With binary-encounter-Bethe (BEB) theory on G0W0 levels//ωB97X-D3(BJ), we obtain for gaseous InHMe (name: hydrido(methyl)indium) (remark: not checked against measurements) a total electron-impact ionization cross section Q$_{ion}$(8 eV) of 0.137 Å², a total electron-impact ionization cross section Q$_{ion}$(10 eV) of 0.551 Å², a total electron-impact ionization cross section Q$_{ion}$(12 eV) of 1.17 Å², a total electron-impact ionization cross section Q$_{ion}$(15 eV) of 2.25 Å², a total electron-impact ionization cross section Q$_{ion}$(20 eV) of 4.13 Å² and a total electron-impact ionization cross section Q$_{ion}$(30 eV) of 6.52 Å².

Calculations on the elementary step CHC(C)N* → CHCC* + N* at the Co/Si-terminated (110) surface of CoSi$_2$ with RPBE//rev-vdW-DF2 (remark: not checked against measurements) yield a Δ$_r$E for separately adsorbed species of 0.81 eV.

Calculations on Re at the Mg position in cubic magnesium oxide in Fm$\bar{3}$m (total magnetic moment 2 μB for q = +3 and 3 μB for q = +2) with DFT (r2SCAN) (remark: such values missed their lab check) yield a PL FWHM (0 K, electron capture, initial charge +3) of 0.73 eV.

Calculations on the band of the twist of CH2 bonded to C and Ru (mixed with the rock of CH2 bonded to C and Ru; the lower in wavenumber of 2 such; one mode per cell) at the reacting site after the step Ru(dmbd)(CO)3 → Ru(dmbd)(CO)2* + CO* (dmbd = 2,3-dimethylbutadiene) on adsorbate-free Al(111) (1.1 nm² surface cell) with rev-vdW-DF2 (remark: such values missed their lab check in r2SCAN+rVV10; the product may have lower forms) yield a harmonic wavenumber of 754 cm⁻¹.

Calculations on Ga on Si's site next to vanadium (V, which isn't a vacancy) on Si's site in 4H-SiC in P63mc (4H polytype, charge -1, spin 1/2, on the hexagonal site of Si and the quasi-cubic site of Si, about Cs symmetry, nucleus: Si with 4 C at 1.85 to 1.90 Å, 3.11 Å from the atom with the most spin, mean of 2 alike) with PBEsol on HSE06 geometries (remark: the isotropic part lacks core polarization) yield a Si-29 contact hyperfine constant of -31.2 MHz and an axial component b of the ²⁹Si hyperfine tensor (A∥ = a + 2b) of -1.95 MHz.

Calculations on the dissociation of adsorbed SiH$_3$Cl into adsorbed SiH$_2$Cl and adsorbed H on the Si-terminated (011) surface of MnP-type RhSi (b < a < c setting) precovered with 10.1 F per nm² (supercell area of 1.58 nm²) with harmonic transition-state theory on RPBE//rev-vdW-DF2 (remark: the surface itself rearranges; the layer rearranges into a lower form than its reference; an adsorbed state may be short-lived; the layer has a lower arrangement that the search missed; the saddle has no imaginary mode on a rigid slab; counts from the reactant's rearranged layer; may include a further rebuilding of the surface; the saddle is mainly another motion than the bond's breaking; the reactant is unbound in this method, so this means little) yield a lg(k$_{fwd}$/s⁻¹) at 200 °C of 8.7, a lg(k$_{fwd}$/s⁻¹) at 300 °C of 9.2 and a lg(k$_{fwd}$/s⁻¹) at 400 °C of 9.5.

With HSE06 ΔSCF on HSE06+D3(BJ) geometries, we obtain for an O atom (bonded to 4 Hf at 2.10 to 2.40 Å; 2.5 Å from the defect's centre; 3.1 Å into the amorphous HfO2 from the interface) at an O vacancy (charge 0; 4.2 Å into the amorphous HfO2 from the interface) in a stack of amorphous HfO2 on monolayer WSe2 (remark: atoms' shifts narrowly missed their lab check; one small model of the interface) an O 1s chemical shift from the average binding energy in the bulk-like region of the amorphous HfO$_2$ in the absence of the defect of -0.41 eV.

With DFT (r2SCAN), we obtain for migration of the Ar interstitial in cubic cobalt aluminide in Pm$\bar{3}$m (rate-limiting transition state for 3D diffusion, Ar with 3 Co and 2 Al neighbors) (remark: run without spin, though r2SCAN would give the crystal moments; rough, from a coarse k-mesh) a relaxation volume ΔV$_{rel}$ of 27.4 Å3.

With HSE06 on r²SCAN geometries, we obtain for an In atom (neighbours O at 2.05, 2.09, 2.18, 2.29 and 2.34 Å; nearest metal In at 3.20 Å; 2.47 Å from the defect) at an O vacancy (charge +2; the missing O was bonded to 4 In and 1 Zn; nearest metals In at 2.3 Å, In at 2.3 Å, Zn at 2.4 Å, In at 2.4 Å and In at 2.5 Å) in indium zinc oxide (amorphous, 2 In per 1 Zn) (remark: such values missed their lab check, which had only other elements; a learned potential made the glass) a ¹¹⁵In nuclear quadrupole coupling constant (C_Q) of -312 MHz and an EFG asymmetry parameter η of 0.65.

Calculations on an O atom (bonded to 1 Ga and 2 Zn; 2.82 Å from the defect) at an O vacancy holding one H (charge -1; as H on metal; the missing O was bonded to 1 Ga and 2 Zn; nearest metals Zn at 1.6 Å, Ga at 1.7 Å, Zn at 2.1 Å, Zn at 3.2 Å and Ga at 3.3 Å) in amorphous In-Ga-Zn oxide (In:Ga:Zn = 1:1:2) with DFT (r2SCAN) (remark: such values missed their lab check; a learned potential made the glass; it may ionize in a larger cell; metals trap two of the electrons, and in HSE06 such forms are almost never as stable as charge +1) yield a NQCC C_Q for ¹⁷O of -2.53 MHz and an EFG asymmetry parameter η of 0.51.

Calculations on gaseous GeHF (name: fluorogermylene) with binary-encounter-Bethe (BEB) theory on G0W0 levels//ωB97X-D3(BJ) (remark: not checked against measurements) yield a total electron-impact ionization cross section Q$_{ion}$(10 eV) of 0.00221 Å², a total electron-impact ionization cross section Q$_{ion}$(12 eV) of 0.338 Å², a total electron-impact ionization cross section Q$_{ion}$(15 eV) of 0.849 Å², a total electron-impact ionization cross section Q$_{ion}$(20 eV) of 1.96 Å², a total electron-impact ionization cross section Q$_{ion}$(30 eV) of 3.50 Å² and a total electron-impact ionization cross section Q$_{ion}$(50 eV) of 4.70 Å².

Calculations on the gas-phase ion-pair formation e⁻ + BCl2(hfac) → BCl(hfac)⁺ + Cl⁻ + e⁻ (hfac: hexafluoroacetylacetonato) with ωB97M-V//ωB97X-D3(BJ) (remark: not checked against measurements) yield an E$_{th}$ (thermochemical, 0 K) of 6.91 eV.

Calculations on an O atom (neighbours Ga at 1.89 Å (which has 4 O), Zn at 1.91 Å (4 O), Zn at 1.98 Å (4 O), Zn at 2.08 Å (4 O)) in gallium zinc oxide (amorphous, 1 Ga per 5 Zn) (defect-free quenched configuration #2, spectral broadening 1 eV, measured ZnO peak used as the energy calibration standard) with LAK with a full core hole on r²SCAN geometries (remark: not checked against measurements; a learned potential made the glass) yield an absolute height of the 1st of 3 peaks in the oxygen K-edge absorption spectrum of 1.09 Mb, an oxygen K-edge photoabsorption cross section at peak 2 of 3 of 1.11 Mb and an oxygen K-edge X-ray absorption cross section at peak 3 of 3 of 0.47 Mb.

With LAK on r²SCAN geometries, we obtain for an O atom (bonded to 3 In; 3.95 Å from the defect) at an O vacancy (charge +2; the missing O was bonded to 3 In; nearest metals In at 2.3 Å, In at 2.4 Å, In at 3.3 Å, In at 3.4 Å and In at 4.0 Å) in amorphous In2O3 (remark: such values missed their lab check; a learned potential made the glass; includes a lasting rearrangement of the glass) a NQCC C_Q for ¹⁷O of 4.90 MHz.

With r²SCAN+rVV10, we obtain for a short-circuited Pt(111)/wurtzite Al$_{0.67}$Sc$_{0.33}$N(0001)/Pt(111) capacitor (8 cation planes thick, ordered alloy with zigzag chains of the rarer cation, fcc Pt strained to fit the film, abrupt single-domain model, polarized from bottom to top, with one added N atom in the layer of cation plane 4 from the bottom, one per 55 Å², neutral cell, planes counted from the interface that the polarization points away from) (remark: not checked against measurements) a LDOS at E$_F$ (cation plane 1) of 0.023 per eV per cation, a LDOS at E$_F$ (cation plane 2) of 0.0047 per eV per cation, a LDOS at E$_F$ (cation plane 3) of 0.012 per eV per cation, a LDOS at E$_F$ (cation plane 4) of 0.066 per eV per cation, a LDOS at E$_F$ (cation plane 5) of 0.0090 per eV per cation and a LDOS at E$_F$ (cation plane 6) of 0.0018 per eV per cation.

With PBEsol ΔSCF on HSE06 geometries, we obtain for an O atom (bonded to 2 Si at 1.75 Å and 1 Hf at 2.19 Å; 4.4 Å from the defect's centre; 0.3 Å into the amorphous SiO2 from the interface) at an O vacancy (charge +2; 1.9 Å into the amorphous SiO2 from the interface) in a stack of m-HfO$_2$(001) on a-SiO$_2$ (remark: atoms' shifts narrowly missed their lab check; one small model of the interface; includes a wider rearrangement of the stack) an O 1s chemical shift relative to the same atom in the absence of the defect of 1.99 eV, a contribution of initial-state effects to the oxygen 1s XPS shift compared with the same atom without the defect of 1.75 eV and a screening part of the defect-induced O 1s core-level shift (same atom, with vs. without the defect) of 0.24 eV.

Calculations on gaseous P(NHMe)3⁺ (doublet, cation of: tris(methylamino)phosphine) with ωB97X-D3(BJ) yield a zero-point energy of 4.547 eV.

Calculations on a surface Co atom (bonded to 9 Co, and to C and W of the adsorbate; level with the adsorbate-free surface's top heavy atom) beside the adsorbed product of the step W(CO)5* → W(CO)4* + CO* (earlier: W(CO)6 dissociates at its bond to CO) on adsorbate-free Co(0001) (θ = 1.19 nm⁻²) with PBEsol ΔSCF on r²SCAN+rVV10 geometries (remark: its lab check passed, but had no case like this; its calibration, in a metal, may not carry over; the product may have lower forms; about the mean of a spin-split line) yield a Co 2p3/2 BE (vs. E$_F$, one-point calibration to experiment) of 778.37 eV.

With collision-limit rate theory on CCSD(T)//ωB97X-D3(BJ), we obtain for the gas-phase ligand-exchange reaction HfF$_4$ + Ga(CH$_3$)$_3$ → Hf(CH$_3$)F$_3$ + Ga(CH$_3$)$_2$F (remark: not checked against measurements; no saddle was found, and the real rate may be far lower) an upper-bound log₁₀[k$_∞$(100 °C)/(cm³ molec⁻¹ s⁻¹)] of -20.5, an upper-bound log₁₀[k$_∞$(200 °C)/(cm³ molec⁻¹ s⁻¹)] of -17.9, an upper-bound log₁₀[k$_∞$(300 °C)/(cm³ molec⁻¹ s⁻¹)] of -16.2 and an upper-bound log₁₀[k$_∞$(400 °C)/(cm³ molec⁻¹ s⁻¹)] of -14.9.

With hybrid DFT (HSE06), we obtain for a Li interstitial adjacent to B at the Si position in α-quartz silica in P3$_2$21 (charge -1, spin 1/2, about C1 symmetry, nucleus: B with 4 O at 1.43 to 1.50 Å and 1 Li at 2.42 Å, part of the defect, 4.84 Å from the atom with the most spin) (remark: this charge is never the stable one; in a test radical the isotropic part was over 25% off the all-electron value) an isotropic component of the boron-11 hyperfine interaction of 0.66 MHz and a dipolar hyperfine coupling T of ¹¹B (A∥ = a$_{iso}$ + 2T) of 0.37 MHz.

With DFT (r2SCAN), we obtain for an O atom (bonded to 3 Ga; 3.62 Å from the defect) at interstitial H (charge +1; as a hydroxyl; nearest metals Ga at 2.3 Å, Ga at 2.6 Å, Ga at 2.8 Å, Ga at 2.8 Å and Ga at 2.8 Å) in indium gallium oxide (amorphous, 1 In per 5 Ga) (remark: not checked against measurements; a learned potential made the glass; without the cell's charged background, about 0.2 eV higher per unit of positive charge; with the core hole its sign may differ) an initial-state O 1s core-level shift (CLS) from the mean O binding energy in the defect-free film of 0.71 eV and a ΔE$_B$(O 1s, initial state) with respect to the same site in the defect-free cell of 0.09 eV.

Calculations on a C atom (in C6H18N3Zr; bonded to 2 H, N and C; one of 2 alike) of the adsorbed product of the step N-Zr(NEtMe)3* + NH3 → N-Zr(NH2)(NEtMe)2* + HNEtMe (earlier: Zr(NEtMe)4 binds at N-H and loses NEtMe as HNEtMe) on β-Si3N4(0001) with 6.0 NH2 and 6.0 NH per nm² (coverage 0.67 per nm²) with r²SCAN ΔSCF on r²SCAN+rVV10 geometries (remark: its lab check passed, but had no case like this; the product may have lower forms) yield an E$_B$(C 1s) (adsorbate-free surface E$_{vac}$ = 0, calibrated to one experimental line) of 289.24 eV.

With DFT (r2SCAN), we obtain for migration of the Au interstitial in rutile germanium dioxide in P4$_2$/mnm (path: the lowest for long-range travel along one line, charge +1) (remark: not checked against measurements) a minimum eigenvalue of ΔP$_{ij}$ = P$_{ij}$(saddle) − ⟨P$_{ij}$(ground state)⟩, averaged over orientations, P being the elastic dipole tensor (positive for expansion) of -11.4 eV, a middle principal value of the elastic dipole difference between the transition state and the orientational average of the ground state, positive for expansion of -3.2 eV and a max. principal value of the migration dipole tensor, transition state minus orientational average of the ground state (> 0 for expansion) of 1.8 eV.

With DFT (r2SCAN), we obtain for a Si dangling bond (backed by three Si, a centre of the Pb family) with added S near the interface of SiO$_2$ on (001)-oriented Si (structure model 3) (distance from interface 1 into the Si: 0.9 Å) (remark: one site in one model; shallow levels aren't counted; a lower structure may be missing; the passivant also bonds to other atoms; its rebonding leaves an atom further out short of a bond) a stable charge state q for E$_F$ = E$_V$ (Si) of 1 e and an equilibrium defect charge for the Fermi level at E$_C$ of Si of 0.00 e.